Simulation summary

Formula, Space group, Case, experiment, Functional, Remark, Result
Co4 Zn1, "I4/m, tetragonal", at 16 GPa, -, DFT (LDA), -, calculated E_gap 0.00 eV
Cu1 Ga1 O4 Sn2, "C2/m, monoclinic", "+3% uniaxial strain along [001], other dimensions held", -, DFT-r2SCAN, without LO-TO splitting, maximum zone-center phonon frequency (no LO-TO splitting) 628 cm-1
Al5AsSb4, R3m, at 0.5 GPa, -, PET-MAD-S 1.6 (machine-learned potential), -, cell volume per atom 27.9 Å^3/atom
As1 Cl5 Fr2 O1, "I4mm, tetragonal", -, -, r2SCAN+D3(BJ), doubtful, directionally averaged hole effective mass (harmonic mean) 9.061 m_e
half-Heusler ZrCoBi, -, -1% uniaxial strain along [110], -, TASK, -, calculated E_gap 1.27 eV
Al1 Ga2 Ge1, "P4/mmm, tetragonal", -, -, DFT-r2SCAN, -, "near-Fermi-level density of states (DOS, window half-width ≈ 0.2 eV) 0.355 states/eV per atom; intraband plasma frequency ω_p (isotropic average) 11.50 eV; ω_p (basal plane) 11.14 eV; free-carrier plasma energy in the c direction 12.19 eV; orientation-averaged ρλ product 6.008 10⁻¹⁶ Ω m²; in-plane ρ_0 × λ (⊥ c) 6.360 10⁻¹⁶ Ω m²"
Co2 Mn1 S4, "P-1, triclinic", -, -, SevenNet-0 (machine-learned potential), not the ground state, G_Hill 36.92 GPa; modulus of elasticity (Hill average) 92.80 GPa; highest zone-center phonon frequency of the computed cell 375.9 cm-1; ν (Hill average) 0.257; v_L (polycrystal) 4.706 km/s; S-wave velocity of the polycrystalline material 2.691 km/s
Lu3GaC2F4, Cm, -, -, r2SCAN+D3(BJ), doubtful: it includes the strain energy of another functional's geometry, formation energy from the elements -2.33 eV/atom
rhombohedral perovskite potassium niobate, -, +1.5% shear strain between [11-20] and [1-100], -, DFT-PBEsol, -, E(ε) − E(0) 0.641 meV/atom; shear stress component 1.070 GPa
Pt1 S3 Te1 V1, "P3m1, trigonal", -, -, DFT-HSE06, -, "near-Fermi-level density of states (DOS, window half-width ≈ 0.2 eV) 0.152 states/eV per atom; spin polarisation of the electronic states near the Fermi level 49.47 %; maximum local spin moment 1.657 μ_B"
Mn3HgTe4, P1, +1.5% uniaxial strain along [010], -, DFT-HSE06, -, maximum local spin moment 4.485 μ_B
Al1 As3 Ga4 N2, "C2, monoclinic", at 4 GPa, -, DFT-r2SCAN, -, lowest zone-center optical phonon frequency (negative if imaginary) 110.2 cm-1
Au2 Ba1 Se4 Sn1, "I222, orthorhombic", -, -, DFT-PBEsol, -, m_e* 0.43 m_e
Ca2 O4 V1, "I4/mmm, tetragonal", on the lattice of Sr2VO4, -, TPSS, -, "near-Fermi-level density of states (DOS, window half-width ≈ 0.2 eV) 0.306 states/eV per atom; spin polarisation of the electronic states near the Fermi level 88.68 %; maximum local spin moment 0.908 μ_B"
L12 TiNi3, Pm-3m, -, -, DFT-HSE06, -, lowest zone-center optical phonon frequency (negative if imaginary) 189.1 cm-1
ZrSe2I2, C2/m, -1% biaxial strain in the (001) plane, -, r2SCAN+D3(BJ), -, E(ε) − E(0) 1.445 meV/atom; avg. in-plane stress (+ = tension) -0.717 GPa
alpha-lithium boron nitride, -, at 5 GPa, -, PET-OMat-S (machine-learned potential), -, lowest zone-center optical phonon frequency (negative if imaginary) 95.14 cm-1
Mg1 N2 Zr1, "R-3m, rhombohedral", -, -, WC, -, calculated E_gap 1.00 eV
Al1 In3 S2 Se4, "P1, triclinic", -, -, DFT (LDA), -, cell volume per atom 25.9 Å^3/atom
YScIn2N4, P4mm, -, -, MACE-MPA-0 (machine-learned potential), -, cell volume per atom 13.2 Å^3/atom
Ti4Pt4PbSi3, I-42m, -, -, DFT-PBEsol, -, θ_D from the mean sound velocity 333.5 K
Cs1 I4 In2 Tl1, "P2/m, monoclinic", +0.5% uniaxial strain along [010], -, DFT-r2SCAN, -, distance from In to its farthest first-shell neighbor 3.600 Å; avg. transverse strain ε_T -0.199 %
YNi3Au2, P6/mmm, -, -, MACE-MPA-0 (machine-learned potential), -, formation energy from the elements -0.34 eV/atom
Ag1 Pt1 W2, "Amm2, orthorhombic", -, -, r2SCAN+SOC, -, formation energy from the elements 0.41 eV/atom
dimolybdenum carbide, "R-3m, rhombohedral", -, Mo2C (phase not stated): formation enthalpy -10.9 kcal/mol (298 K), DFT (LDA), -, formation energy from the elements -0.13 eV/atom
Ge3 La1 Si2, "Imm2, orthorhombic", -, -, DFT-r2SCAN, -, ρ 5.636 g cm⁻³; ⟨d_NN⟩ 2.617 Å; lattice parameter a 3.896 Å; lattice parameter b 9.943 Å; unit cell dimension c 6.281 Å; mean Ge–neighbor distance (3 nearest neighbors) 2.612 Å
Al6 In1 P4 Sb3, "Cm, monoclinic", -, -, DFT-HSE06, -, formation energy from the elements -0.44 eV/atom
palladium dioxide, "P63mc, hexagonal", +1% biaxial strain in the (0001) plane, -, r2SCAN+D3(BJ), -, lowest zone-center optical phonon frequency (negative if imaginary) 43.40 cm-1; average lattice thermal conductivity at 300 K 188.6 W/m·K; lattice thermal conductivity κ_⊥ (normal to c) at 300 K 280.6 W/m·K; lattice thermal conductivity κ_L along c at 300 K 4.454 W/m·K; Tr(κ_L)/3 at 300 K with zero isotopic mass variance 229.7 W/m·K
Be6 S2 Se5 Zn1, "R3m, rhombohedral", -, -, DFT-r2SCAN, -, ρ 4.000 g cm⁻³; ⟨d_NN⟩ 2.196 Å; lattice parameter a 3.642 Å; unit cell dimension c 62.70 Å; mean distance between the beryllium site and the 4 closest atoms 2.213 Å
Hf2 S4 Se2 Zr1, "Cm, monoclinic", -, -, rVV10, without LO-TO splitting, maximum zone-center phonon frequency (no LO-TO splitting) 300 cm-1
Al5 Mn1, "P-62m, hexagonal", +0.5% biaxial strain in the (0001) plane, -, vdW-DF3-opt1, without LO-TO splitting, maximum zone-center phonon frequency (no LO-TO splitting) 413 cm-1
GeSi5N8, F-43m, at 2 GPa, -, rSCAN, -, calculated minimum direct band gap 4.168 eV